DFT results

RuNiLa₂O₆ (P2₁/c, #14)
functional: r2SCAN+U shifted to the HSE06 gap
zero-frequency electronic refractive index: 2.40
ε∞: 5.78
refractive index at 589 nm: 2.69
long-wavelength refractive-index anisotropy: 0.082
double refraction for 589 nm light: 0.990
optical absorption edge at 1 μm⁻¹ (direct transitions only): 1.87 eV

ZnCuNi₂ (P4/mmm, #123)
functional: r2SCAN meta-GGA
reflectivity for light of wavelength 450 nm: 55 %
reflectivity for light of wavelength 550 nm: 58 %
reflectivity for light of wavelength 633 nm: 61 %
reflectivity for light of wavelength 650 nm: 61 %

ordered Sr₀.₇₅Ca₀.₂₅Pd₂ (R3m, #160)
functional: r2SCAN meta-GGA
ħω_p: 2.88 eV
√⟨v_F²⟩: 4.21 ×10⁵ m/s
λ × ρ0: 29.2 ×10⁻¹⁶ Ω m²
ωp,min: 2.85 eV
Drude plasma energy (maximum over directions): 2.90 eV
resistivity × MFP along the best axis: 28.6 ×10⁻¹⁶ Ω m²

ZrAl2B6 (P6/mmm)
functional: r2SCAN meta-GGA
formation energy: -0.3 eV per atom